Computed values

hydroxylated alpha-phase Al2O3 (0001) with 15.3 × 10¹⁴ bridging OH groups per cm², C atom (bonded to 2 O and C) of intact adsorbed CF3COOH, coverage 0.73 per nm² by r²SCAN ΔSCF on r²SCAN+rVV10 geometries (remark: not checked against measurements; partly dissociated, with a bond stretched by over 18%) → initial-state contribution to the C 1s core-level shift relative to C bonded to 2 O and C in gas-phase CF3COOH -1.51 eV
Ru(0001) (clean surface), C atom (in C8H10O2Ru; bonded to 3 H and C; one of 2 alike) of the adsorbed product of the step Ru(dmbd)(CO)3 → Ru(dmbd)(CO)2* + CO* (dmbd = 2,3-dimethylbutadiene), coverage 0.99 per nm² by r²SCAN ΔSCF on r²SCAN+rVV10 geometries (remark: not checked against measurements; the product may have lower forms) → initial-state part of the C 1s shift (relative to C bonded to 3 H and C in gaseous Ru(dmbd)(CO)3, after adding the adsorbate-free surface's work function) 0.16 eV
bare RuAl(110) surface, C atom (in C8H10O2Ru; bonded to 3 H and C; one of 2 alike) of reacted tricarbonyl(2,3-dimethylbutadiene)ruthenium (split into C8H10O2Ru (on Al and Ru) and CO (on Ru)), coverage 1.00 per nm² by r²SCAN ΔSCF on r²SCAN+rVV10 geometries (remark: not checked against measurements; other products may be lower) → initial-state part of the C 1s shift (relative to C bonded to 3 H and C in gaseous Ru(dmbd)(CO)3, after adding the adsorbate-free surface's work function) -0.03 eV
bare Mo(110), C atom (in C6H18N3Ti; bonded to 3 H and N; C-N 1.44 Å) of the adsorbed product of the step Ti(NMe2)4 → Ti(NMe2)3* + NMe2*, coverage 0.89 per nm² by r²SCAN ΔSCF on r²SCAN+rVV10 geometries (remark: not checked against measurements; the product may have lower forms) → initial-state part of the C 1s shift (relative to C bonded to 3 H and N in gaseous Ti(NMe2)4, after adding the adsorbate-free surface's work function) 1.25 eV
adsorbate-free cubic-phase TaN(100) with structural distortion, C atom (in C3H10NSi; bonded to 3 H and Si; one of 2 alike) of reacted SiMe3(NHSiMe3) (split into C3H10NSi (on Ta) and C3H9Si (on Ta)), coverage 0.65 per nm² by r²SCAN ΔSCF on r²SCAN+rVV10 geometries (remark: not checked against measurements; the thin slab distorts; the surface is metastable, as it has a lower form; the slab is probably too thin, so it may be 0.4 eV off; other products may be lower) → initial-state part of the C 1s shift (relative to C bonded to 3 H and Si in gaseous SiMe3(NHSiMe3), after adding the adsorbate-free surface's work function) 0.16 eV
Al2O3 on (0001) 4H-SiC, C atom (bonded to 3 Si at 1.87 to 1.90 Å and 1 Al at 1.99 Å; 3.0 Å from the defect's centre; 0.8 Å into the 4H-SiC from the interface at the C face (000-1) of 4H-SiC) at a C dangling bond (backed by three Si) (charge 0; spin moment 1 μB; 1.1 Å into the 4H-SiC from the interface at the C face (000-1) of 4H-SiC) in a stack by PBEsol ΔSCF on HSE06 geometries (remark: atoms' shifts narrowly missed their lab check; one small model of the interface) → initial-state (IS) core-level shift ΔE_IS of C 1s, with the mean binding energy inside defect-free 4H-SiC taken as zero 0.06 eV, screening term in ΔE_B(C 1s), with the mean line inside the defect-free 4H-SiC taken as zero 0.00 eV
Cu(111) (clean surface), C atom (bonded to 2 H, N and C) of intact adsorbed BuNH2, coverage 1.14 per nm² by r²SCAN ΔSCF on r²SCAN+rVV10 geometries (remark: not checked against measurements) → initial-state part of the C 1s shift (relative to C bonded to 2 H, N and C in gaseous BuNH2, after adding the adsorbate-free surface's work function) 1.74 eV
amorphous SiO2 after drying, with 1.4 free OH/nm² and exposed, strained Si centers, C atom (in C7H5CoO2; bonded to O and Co) of reacted CoCp(CO)2 (inserted into a surface Si-O bond), coverage 0.69 per nm² by r²SCAN ΔSCF on r²SCAN+rVV10 geometries (remark: not checked against measurements; one small patch, and a learned potential made the glass; the surface is metastable, as it has a lower form; other products may be lower) → initial-state part of the C 1s shift (relative to C bonded to O and Co in gaseous CoCp(CO)2) 1.32 eV
SiO2/4H-SiC (polar faces, model 4), C atom (bonded to 1 C at 1.57 Å and 3 Si at 1.92 to 1.95 Å; 1.6 Å from the defect's centre; 1.3 Å into the 4H-SiC from the interface at the Si face (0001) of 4H-SiC) at a C dangling bond (backed by three C, a C on a Si site of the top layer) (charge 0; spin moment 1 μB; 1.1 Å into the 4H-SiC from the interface at the Si face (0001) of 4H-SiC) in a stack by PBEsol ΔSCF on HSE06 geometries (remark: atoms' shifts narrowly missed their lab check; one small model of the interface) → initial-state C 1s binding energy shift relative to the same atom in the defect-free structure 0.16 eV, final-state contribution to the C 1s core-level shift relative to the same atom without the defect -0.02 eV
(111) face of TiN with a full O adlayer, one-third H-capped, occupying the positions of the missing next N layer, C atom (in C4H12N, which has no bond to the surface; bonded to 2 H, N and C) of reacted BuNH2 (turned into C4H12N (with H from the slab, with no bond to the surface)), coverage 1.08 per nm² by r²SCAN ΔSCF on r²SCAN+rVV10 geometries (remark: not checked against measurements; an idealized termination; other products may be lower) → initial-state part of the C 1s shift (relative to C bonded to 2 H, N and C in gaseous BuNH2, after adding the adsorbate-free surface's work function) 1.95 eV
bare NiAl(110) surface, C atom (in a molecule with no bond to the surface; bonded to 2 H and 2 C; one of 2 alike) of intact adsorbed Ru(EtCp)2, coverage 1.08 per nm² by r²SCAN ΔSCF on r²SCAN+rVV10 geometries (remark: not checked against measurements) → initial-state part of the C 1s shift (relative to C bonded to 2 H and 2 C in gaseous Ru(EtCp)2, after adding the adsorbate-free surface's work function) 0.52 eV
Ir(111) (clean surface), C atom (in C4H13NSi2; bonded to 3 H and Si; one of 4 alike) of reacted SiMe3(NHSiMe3) (split into C4H13NSi2 (on Ir) and 2 × CH3 (on Ir)), coverage 0.98 per nm² by r²SCAN ΔSCF on r²SCAN+rVV10 geometries (remark: not checked against measurements; other products may be lower) → initial-state part of the C 1s shift (relative to C bonded to 3 H and Si in gaseous SiMe3(NHSiMe3), after adding the adsorbate-free surface's work function) 1.80 eV
monoclinic ZrO2(-111) hydroxylated to 4.5 bridged OH groups/nm², C atom (in C2H3O2; bonded to 2 O and C) of reacted acetic acid (split into C2H3O2 (on Zr) and H (on O)), coverage 0.75 per nm² by r²SCAN ΔSCF on r²SCAN+rVV10 geometries (remark: not checked against measurements; other products may be lower) → initial-state contribution to the C 1s core-level shift relative to C bonded to 2 O and C in gas-phase AcOH 0.06 eV
bare C54-TiSi2(001), C atom (in C8H21N2Si; bonded to 3 H and C; one of 6 alike) of reacted SiH2(NHtBu)2 (split into C8H21N2Si (on Si and Ti) and H (on Si)), coverage 0.64 per nm² by r²SCAN ΔSCF on r²SCAN+rVV10 geometries (remark: not checked against measurements; the thin slab distorts; the surface is metastable, as it has a lower form; other products may be lower) → initial-state part of the C 1s shift (relative to C bonded to 3 H and C in gaseous SiH2(NHtBu)2, after adding the adsorbate-free surface's work function) 0.72 eV
clean amorphous InGaZnO4 surface, C atom (in C5HF6O2; bonded to 3 F and C; one of 2 alike) of reacted hexafluoroacetylacetone (enol) (split into C5HF6O2 (on In and Zn) and H (on O)), coverage 0.86 per nm² by r²SCAN ΔSCF on r²SCAN+rVV10 geometries (remark: not checked against measurements; one small patch, and a learned potential made the glass; other products may be lower) → initial-state part of the C 1s shift (relative to C bonded to 3 F and C in gaseous Hhfac, 1.32, 1.34, 1.35 and 1.54 Å from its heavy neighbours) 0.46 eV
W(110) (clean surface), C atom (bonded to 3 H and C; one of 2 alike) of intact adsorbed tricarbonyl(2,3-dimethylbutadiene)ruthenium, coverage 0.88 per nm² by r²SCAN ΔSCF on r²SCAN+rVV10 geometries (remark: not checked against measurements; at best metastable, as a reacted form is lower) → initial-state part of the C 1s shift (relative to C bonded to 3 H and C in gaseous Ru(dmbd)(CO)3, after adding the adsorbate-free surface's work function) 0.53 eV
bare Si(100), with buckled dimers (p(2×2)), C atom (bonded to H, O and 2 C) of intact adsorbed iPrOH, coverage 0.85 per nm² by r²SCAN ΔSCF on r²SCAN+rVV10 geometries (remark: not checked against measurements) → initial-state part of the C 1s shift (relative to C bonded to H, O and 2 C in gaseous iPrOH) 2.19 eV
ordered Hf0.5Zr0.5O2 (space group Pc), Al–C complex (Al_Zr–C_O), polar orthorhombic phase, Hf and Zr in alternate (001) planes, charge +3, on the O site with 2 Zr at 2.04 to 2.16 Å and 1 Hf at 2.13 Å, atom: C with 2 O at 1.29 to 1.31 Å and 1 Al at 1.96 Å, part of the defect by r²SCAN ΔSCF (remark: such values missed their lab check) → initial-state term of ΔE_B(C 1s) (reference: C on the O site, defect charge -2) 7.34 eV
Rh(111) (clean surface), C atom (bonded to 3 H and Si; C-Si 1.87 Å; one of 3 alike) of intact adsorbed SiMe4, coverage 1.01 per nm² by r²SCAN ΔSCF on r²SCAN+rVV10 geometries (remark: not checked against measurements) → initial-state part of the C 1s shift (relative to C bonded to 3 H and Si in gaseous SiMe4, after adding the adsorbate-free surface's work function) 0.89 eV
Co(0001) (clean surface), C atom (bonded to 3 H and C; one of 2 alike) of intact adsorbed iPrOH, coverage 1.19 per nm² by r²SCAN ΔSCF on r²SCAN+rVV10 geometries (remark: not checked against measurements) → initial-state part of the C 1s shift (relative to C bonded to 3 H and C in gaseous iPrOH, after adding the adsorbate-free surface's work function) 1.27 eV
Si0.5Ge0.5(100)-(2×1) slab whose dimer atoms each carry one H, C atom (in C2H5Zn; bonded to 2 H, C and Zn) of reacted ZnEt2 (split into C2H5Zn (on Ge) and C2H5 (on Si)), coverage 0.82 per nm² by r²SCAN ΔSCF on r²SCAN+rVV10 geometries (remark: not checked against measurements; one random arrangement of the alloy; other products may be lower) → initial-state part of the C 1s shift (relative to C bonded to 2 H, C and Zn in gaseous ZnEt2) 0.67 eV
bare monoclinic-phase HfO2 (-111) substrate, C atom (bonded to O and Mo, and to O of the surface) of intact adsorbed Mo(CO)6, coverage 0.76 per nm² by r²SCAN ΔSCF on r²SCAN+rVV10 geometries (remark: not checked against measurements) → initial-state part of the C 1s shift (relative to C bonded to O and Mo in gaseous hexacarbonylmolybdenum) -0.02 eV
monoclinic gallium oxide, C–Cl complex (C_O–Cl_O), charge -1, on the O site with 4 Ga at 1.87 to 2.07 Å and the O site with 3 Ga at 1.84 to 1.94 Å, atom: C with 4 Ga at 1.88 to 1.95 Å, part of the defect by r²SCAN ΔSCF (remark: such values missed their lab check) → initial-state contribution to the C 1s core-level shift relative to interstitial C in charge state +4 -10.11 eV